Simulation summary

| Crystal | Space group | Case | Theory | Density of states within about 0.4 eV of the Fermi energy [states/eV per atom] |
|---|---|---|---|---|
| Mo | Im-3m, no. 229 | neutral N interstitial (N_i), 32-atom host supercell | DFT-PBEsol | 0.694 |